Simulation summary

| Crystal | Symmetry | Case | Method | Density of states N(E) averaged over approximately E$_F$ ± 0.2 eV [states/eV per atom] |
|---|---|---|---|---|
| Hf3S2Se3Te | P3m1 | +2.4% biaxial strain in the (0001) plane | TPSS | 0.094 |
| Bi$_2$SbTe$_3$ | P$\bar{3}$m1 | (0001) biaxial strain, ε = -0.8% | r2SCAN+rVV10 | 0.635 |